Computed values

| compound | space group | case | method | result |
|---|---|---|---|---|
| TlSe-type TlInTe$_2$(101) surface | I4/mcm, tetragonal | 5.4-Å-thick slab | PBEsol | ionization potential 4.92 eV |
| CaHOF(100) surface | Pmn2$_1$, orthorhombic | 8.8-Å-thick slab | r2SCAN+rVV10 | γ$_{surf}$ 1.00 J/m^2 |